crystal & space group & system & method & remark & result & observed \\
\hline
type-I clathrate elemental silicon & - & at 300 kelvin & r²SCAN & - & κ_lat 63 W/m-K; phonon thermal conductivity of the isotopically pure crystal 64 W/m-K; lattice thermal conductivity at a grain size of 100 nm 11 W/m-K; thermal diffusivity due to phonons 43 mm²/s; heat capacity at constant volume (C_v) 1.45 MJ/(m³ K); heat-capacity-weighted anharmonic linewidth (% of frequency) 0.23 & Si (Fd-3m): thermal conductivity 150 W/(m K) (bulk) \\
LiPrGe & P-62m & holes & r2SCAN with spin–orbit coupling & The undoped crystal's own electrons and holes change the coefficient by 10 μV/K or more up to 10²⁰ per cm³ at 300 K, up to 10²⁰ at 600 K and up to 10²¹ at 900 K, and the second set's often at heavier doping and lower temperature too. Those values, of which some even have their sign reversed, hang on the overlap, and on giving electrons and holes the same relaxation time. r2SCAN can close a real gap. In the DFT code and without spin-orbit coupling, HSE06 gives these bands no gap & thermoelectric power at room temperature and a carrier density of 1e+18 cm⁻³ -40 μV/K; thermoelectric power at room temperature and a carrier density of 1e+19 cm⁻³ 5 μV/K; thermoelectric power at room temperature and a carrier density of 1e+20 cm⁻³ 93 μV/K; thermoelectric power at room temperature and a carrier density of 1e+21 cm⁻³ 60 μV/K & - \\
silver bismuth rhodium oxide (AgBi2RhO6) & R3 & at 300 kelvin & r²SCAN & - & lattice thermal conductivity κ_L in the a direction 1.3 W/m-K; κ_L along b 1.3 W/m-K; c-axis lattice thermal conductivity 1.1 W/m-K & - \\
CoMgGe2O6 & P-1 & at 600 kelvin & r2SCAN+U & - & median mean free path of heat carriers 31 nm; median speed of heat-carrying phonons 3.6 km s⁻¹; median phonon scattering time for heat-carrying modes 7.4 ps & - \\
cerium(III) oxychloride & P4/nmm & at 300 kelvin & r2SCAN+U & - & third- to second-order force ratio F_3/F_2 in percent at classical thermal displacements 13; four-phonon percentage of the total scattering rate of heat-carrying phonons 9; coherence contribution to lattice thermal conductivity in percent 3 & - \\
C16H12FeN6S4 & P2_1/c & - & r2SCAN+rVV10 & - & vibrational free energy F_vib at T = 50 K 182 meV/atom; vibrational free energy F_vib at T = 100 K 180 meV/atom; vibrational free energy F_vib at T = 200 K 172 meV/atom; vibrational free energy F_vib at T = 298 K 160 meV/atom; vibrational free energy F_vib at T = 600 K 100 meV/atom; vibrational free energy F_vib at T = 1000 K -19 meV/atom & - \\
MnMgAsO6 & P-31c & at 600 kelvin & r2SCAN+U & - & third- to second-order force ratio F_3/F_2 in percent at classical thermal displacements 22; four-phonon percentage of the total scattering rate of heat-carrying phonons 5; coherence contribution to lattice thermal conductivity in percent 12 & - \\
tricalcium dinitride & R-3c & - & r²SCAN & without LO-TO splitting & highest Γ-point phonon frequency 441 1/cm & - \\